First-principles data

short-circuited TiN(111)/Hf0.5Zr0.5O2(001)/TiN(111) capacitor with a polar Pca2_1 film and Ti-terminated electrodes, 8 cation planes thick, ordered alloy, rock-salt TiN strained to fit the film, abrupt single-domain model, polarization counted from cubic fluorite, with 1/6 O removed for each outermost cation at its top interface, at the bottom electrode / TASK on r²SCAN+rVV10 geometries (remark: the same calculation in r2SCAN+rVV10 missed its lab check; a band edge is near the Fermi level in r2SCAN+rVV10, so carriers may spill into the film; electrons in the film probably pin an interface's barrier; includes any change in the interface's bonding) / ΔΦB for electrons (P away from electrode − P toward electrode): 0.55 eV
host nitrogen atom close to the Si3N4/Si(001) interface, 2.3 Å into the amorphous Si3N4 from interface 2, total charge +1, reaction: H in a bond of the channel → H on the interface's N / HSE06 + transition-state theory with a kT/h prefactor (remark: one path at one site in one model; not checked against measurements) / log10 of the zero-point-energy-corrected forward reaction frequency in Hz (s⁻¹) at 125 °C: -14.0 / log10 of the zero-point-energy-corrected forward reaction frequency in Hz (s⁻¹) at 400 °C: -2.8 / common logarithm of the zero-point-corrected back-reaction rate in s⁻¹ at 125 °C: -10.0 / common logarithm of the zero-point-corrected back-reaction rate in s⁻¹ at 400 °C: -0.4
wurtzite zinc(II) oxide, Li-Si pair (Li_Zn–Si_Zn), charge +1, Cs symmetry, local vibrational mode: the 7th highest of 8 found about its light atoms, in a phonon gap / DFT (r2SCAN) (remark: further local modes may be missing) / proportion of the vibrational mode's kinetic energy localised on the lithium of the defect: 0.67 / mode kinetic energy fraction on O at 1.66 Å from the defect's Si: 0.08 / mode kinetic energy fraction on O at 1.95 Å from the defect's Li: 0.03 / mode kinetic energy fraction on O at 1.64 Å from the defect's Si: 0.02 / vibration angle of the defect's Li atom with respect to the c-axis: 62 degrees
unsupported 10-cation-layer (111) slab cleaved from ferroelectric o-ZrO2 (Pca21), c-axis polarization, per 46 Å² cell: 1 extra F⁻ on the positive side, 1 F in place of O on the negative side / r²SCAN+rVV10 (remark: not checked against measurements; the bare film is only metastable) / ΔE_rxn per surface charge pair for bare slab + HF → modified slab + H2O: -4.264 eV / ΔIP vs. bare film (bulk VBM reference, mean of both surfaces): -0.15 eV
hydroxylated cubic bixbyite In2O3(111) with 3.4 bridging OH groups per nm², reaction O-InCl2* + H2O → O-InCl(OH)* + HCl (co-reactant's ligand exchange; following O-H* + InCl3 → O-InCl2* + HCl; the grafted In is bonded to one O and one OH of the surface), slab model with a 1.78 nm² lateral cell / transition-state theory on ωB97M-V//r²SCAN+rVV10 (remark: r2SCAN+rVV10 missed its lab check on barriers; a higher saddle may lie on the way; the products lie above the transition state; the saddle may be that of another motion) / log10 of the reaction rate per free site in s⁻¹ from the gas at 1 Torr and 200 °C: -3.2 / log10 of the reaction rate per free site in s⁻¹ from the gas at 1 Torr and 300 °C: -2.1 / log10 of the reaction rate per free site in s⁻¹ from the gas at 1 Torr and 400 °C: -1.2 / log10 of the rate constant in s⁻¹ from the adsorbed state at 100 °C: -7.6 / log10 of the rate constant in s⁻¹ from the adsorbed state at 200 °C: -2.9 / log10 of the rate constant in s⁻¹ from the adsorbed state at 300 °C: 0.2
amorphous In-Ga-Zn-O (In:Ga:Zn = 4:1:1), O atom (bonded to 4 In; 3.37 Å from the defect) at an O vacancy with one H 2.9 Å away (charge -1; as H on metal; the missing O was bonded to 3 In and 1 Zn; the metals nearest to the vacant site are In at 1.9 Å, In at 2.1 Å, Zn at 2.2 Å, In at 2.2 Å and In at 3.6 Å) / LAK on r²SCAN geometries (remark: such values missed their lab check; a learned potential made the glass; it may ionize in a larger cell; metals trap two of the electrons, and in HSE06 such forms are almost never as stable as charge +1) / ¹⁷O quadrupole coupling constant (C_Q): -2.78 MHz
amorphous In-Ga-Zn oxide (In:Ga:Zn = 1:2:1), Zn atom (bonded to 4 O; 3.61 Å from the defect) at interstitial H (charge -1; as a hydroxyl; nearest metals Ga at 2.4 Å, Zn at 2.6 Å, In at 3.0 Å, Ga at 3.1 Å and Ga at 3.5 Å) / DFT (r2SCAN) (remark: such values missed their lab check; a learned potential made the glass; it may ionize in a larger cell; metals trap two of the electrons, and in HSE06 such forms are almost never as stable as charge +1) / ⁶⁷Zn C_Q: 15.6 MHz / asymmetry parameter of the nuclear quadrupole interaction: 0.45
InGaZnO4 (amorphous), O atom (bonded to 2 In and 1 Zn; 2.73 Å from the defect) at an O vacancy holding one H (charge -1; as H on metal; the missing O was bonded to 1 Ga and 3 Zn; nearest metals Zn at 1.6 Å, Zn at 1.8 Å, Ga at 1.9 Å, Zn at 2.0 Å and In at 3.4 Å) / HSE06 on r²SCAN geometries (remark: such values missed their lab check; a learned potential made the glass; metals trap two of the electrons, and in HSE06 such forms are almost never as stable as charge +1) / ¹⁷O quadrupole coupling constant (C_Q): 5.29 MHz
rock-salt magnesia, B atom occupying an O lattice site (B_O), q = +3, B displaced from the lattice site on relaxation, similar to a vacancy–interstitial complex / HSE06 (partly with r²SCAN force constants) + T-matrix (remark: not checked against measurements; the defect's scattering is probably a little low; a charged defect's resonance can depend on the cell's size) / frequency of the lowest phonon-scattering resonance, sharp or broad, determined from scattering phase shifts: 4.7 THz
alpha-Al2O3 (space group R-3c), Tc on Al's site, charge +1, spin 3/2, about C3 symmetry / hybrid DFT (HSE06) / combined contribution of all aluminum atoms to the net spin magnetisation: 0.05 electrons / combined contribution of all oxygen atoms to the net spin magnetisation: 0.57 electrons / combined contribution of all technetium atoms to the net spin magnetisation: 2.38 electrons
amorphous In-Ga-Zn-O (In:Ga:Zn = 10:1:1), In atom (bonded to 6 O; to 5 O without the defect; 3.32 Å from the defect) at an O vacancy holding one H (charge -1; as H on metal; the missing O was bonded to 2 In and 1 Ga; nearest metals In at 1.6 Å, In at 2.1 Å, Ga at 2.4 Å, Zn at 3.6 Å and In at 3.9 Å) / LAK on r²SCAN geometries (remark: such values missed their lab check, which had only other elements; a learned potential made the glass; it may ionize in a larger cell; metals trap two of the electrons, and in HSE06 such forms are almost never as stable as charge +1) / quadrupole coupling constant C_Q of ¹¹⁵In: -146 MHz
As dangling bond with mixed Al/Ga/In back bonds (one of each) near the As-terminated In0.5Ga0.5As(001)/Al2O3 interface, 1.0 Å into the In0.5Ga0.5As from interface 2, the lower As-terminated (001) face of In0.5Ga0.5As against Al2O3, total charge 0, reaction: As-H + NH3 → As-NH2 + H2 / hybrid DFT (HSE06) (remark: one path at one site in one model; an end point may not be fully relaxed; not checked against measurements) / energy of the initial state with respect to a lone neutral passivated site and a free NH3 molecule: 0.32 eV
CHOH adsorbed on the (321) face of molybdenum already covered with 2.4 cyclopentadienyl ligands per square nanometer, slab area 1.67 × 10⁻¹⁴ cm² per cell / optB88-vdW//rev-vdW-DF2 (remark: the same calculation in rev-vdW-DF2 missed its lab check on clean surfaces; the layer has a lower arrangement that the search missed; the clean surface's cell may differ in width) / shift in adsorption energy vs. the clean surface (positive if weaker): -0.05 eV
V_O + F near the interface of o-Hf0.5Zr0.5O2(100) on amorphous Al2O3, within non-crystalline Al2O3, 0.0 Å from interface no. 1 / HISS (remark: one site in one model; a lower structure may be missing; not checked against measurements) / binding energy (positive if bound) relative to a free F atom (Fermi level at the VBM of orthorhombic Hf0.5Zr0.5O2): 1.94 eV / binding energy (positive if bound) relative to a free F atom (Fermi level at mid-gap of orthorhombic Hf0.5Zr0.5O2): 5.16 eV
O adatom on bare GaAs(110) / transition-state theory on r²SCAN+rVV10 (remark: this method missed its lab check on barriers; the saddle lies beneath the surface) / surface-diffusion hop rate per path, lowest-barrier direction, 25 °C: 2.6e-19 s⁻¹ / surface-diffusion hop rate per path, lowest-barrier direction, 100 °C: 5.6e-13 s⁻¹ / surface-diffusion hop rate per path, lowest-barrier direction, 250 °C: 9.4e-06 s⁻¹ / surface-diffusion hop rate per path, lowest-barrier direction, 400 °C: 0.097 s⁻¹
diamond-cubic germanium (space group Fd-3m, cubic), C-S pair (C_Ge–S_Ge), at the measured lattice, charge +1, C3v symmetry, local vibrational mode: the highest of 2, 2-fold degenerate / DFT (r2SCAN) / harmonic isotopic shift Δν relative to ¹²C on ¹³C labeling of the defect's C atom: -22.6 1/cm